## trigonal La₂SbF₃ (P-3m1, no. 164)
r2SCAN+rVV10 results
D_calc: 6.60 g/cm³
decomposition energy ΔEd (compound minus competing phases): 100 meV atom⁻¹
cohesive energy: 5.77 eV atom⁻¹

## Ba3ScRuAsO4 (P4/nmm)
PBEsol results
D_calc: 6.31 g/cm³
decomposition energy ΔEd (compound minus competing phases): -21 meV atom⁻¹
density of states at the Fermi energy: 0.10 per eV per atom

## monoclinic BiScO₄ (P2/c, no. 13)
r²SCAN results
D_calc: 6.07 g/cm³
decomposition energy ΔEd (compound minus competing phases): 74 meV atom⁻¹
cohesive energy: 5.03 eV atom⁻¹

## wurtz-stannite Ag₂CdGeS₄
r²SCAN results
D_calc: 4.78 g/cm³
decomposition energy ΔEd (compound minus competing phases): -10 meV atom⁻¹
cohesive energy: 3.26 eV atom⁻¹
lab value: density 4.8334 g/cm³ (orthorhombic, Pmn2_1, X-ray density)

## cubic CuAl₅O₈ (F-43m, no. 216)
r²SCAN results
D_calc: 4.20 g/cm³
decomposition energy ΔEd (compound minus competing phases): 115 meV atom⁻¹
cohesive energy: 6.09 eV atom⁻¹

## monoclinic Ir₂SiS₃ (Pc, no. 7)
r2SCAN+rVV10 results
D_calc: 9.18 g/cm³
decomposition energy ΔEd (compound minus competing phases): -8 meV atom⁻¹
cohesive energy: 5.51 eV atom⁻¹

## triclinic TiNbO₃(PO₄) (P1, no. 1)
r²SCAN results
D_calc: 4.12 g/cm³
cohesive energy: 6.28 eV atom⁻¹

## tetragonal Rh₃Si (I4/mcm, no. 140)
r²SCAN results
D_calc: 10.48 g/cm³
decomposition energy ΔEd (compound minus competing phases): 44 meV atom⁻¹
cohesive energy: 5.75 eV atom⁻¹
density of states at the Fermi energy: 0.80 per eV per atom

## tetragonal LiBe₂InTe₄ (I-42m, no. 121)
r2SCAN+rVV10 results
D_calc: 5.02 g/cm³
decomposition energy ΔEd (compound minus competing phases): 45 meV atom⁻¹
cohesive energy: 3.32 eV atom⁻¹

## tetragonal BeSiAs₂ (P-4m2, no. 115)
r²SCAN results
D_calc: 4.11 g/cm³
decomposition energy ΔEd (compound minus competing phases): 7 meV atom⁻¹
cohesive energy: 3.84 eV atom⁻¹

## hexagonal BeMoN₂ (P6₃mc, no. 186)
r²SCAN results
D_calc: 6.28 g/cm³
decomposition energy ΔEd (compound minus competing phases): -78 meV atom⁻¹
cohesive energy: 5.67 eV atom⁻¹

## orthorhombic ScMnCo (Imma, no. 74)
r²SCAN results
D_calc: 5.85 g/cm³
decomposition energy ΔEd (compound minus competing phases): 6 meV atom⁻¹
cohesive energy: 4.23 eV atom⁻¹
density of states at the Fermi energy: 0.56 per eV per atom

## tetragonal Ta₃Ge (P4/nmm, no. 129)
r²SCAN results
D_calc: 14.68 g/cm³
cohesive energy: 7.04 eV atom⁻¹
density of states at the Fermi energy: 0.831 per eV per atom
lab value: Ta3Ge (Fe3P type, I-4): density 14.83 g/cm³ (X-ray density, X-ray powder diffraction)

## orthorhombic BaZrP₂ (Pmmn, no. 59)
r²SCAN results
D_calc: 4.27 g/cm³
decomposition energy ΔEd (compound minus competing phases): 36 meV atom⁻¹
cohesive energy: 4.98 eV atom⁻¹
density of states at the Fermi energy: 0.03 per eV per atom

## RhIn2Sn (P42/mnm)
r2SCAN+rVV10 results
D_calc: 8.44 g/cm³
decomposition energy ΔEd (compound minus competing phases): 148 meV atom⁻¹
cohesive energy: 3.89 eV atom⁻¹
density of states at the Fermi energy: 0.45 per eV per atom

## hexagonal CsPt₄ (P6₃/mmc, no. 194)
PBEsol results
D_calc: 10.13 g/cm³
decomposition energy ΔEd (compound minus competing phases): 193 meV atom⁻¹
density of states at the Fermi energy: 1.01 per eV per atom